Calculated properties

Task: estimate the rev-vdW-DF2 result for SiBrCH3 adsorbed on Si-terminated tetragonal MoSi2(112).
Answer: shortest Si_ads–Si_surf distance 2.28 angstrom, shortest Si–Mo bond length between adsorbate and surface 2.57 angstrom, C–H bond length in the adsorbate 1.10 angstrom, C–Si bond length in the adsorbate 1.88 angstrom and Si–Br bond length in the adsorbate 2.29 angstrom

Q: What does rev-vdW-DF2 give for SiH3 adsorbed on the Br-precovered Si-terminated C54-TiSi2(111) surface (8.8 Br/nm²) (1.36 nm² surface supercell) (remark: the surface itself rearranges; an adsorbed state may be short-lived; the layer has a lower arrangement that the search missed; the search may have missed a lower arrangement of the layer; may include a further rebuilding of the surface; the layer is metastable)?
A: The shortest Si_ads–Si_surf distance is 2.42 angstrom and the Si–H bond length in the adsorbate is 1.49 angstrom.

Task: estimate the rev-vdW-DF2 result for SiH2I adspecies on the Si termination of NiSi2(111).
Answer: shortest Si_ads–Si_surf distance 2.33 angstrom, Si–H bond length in the adsorbate 1.50 angstrom and Si–I bond length in the adsorbate 2.49 angstrom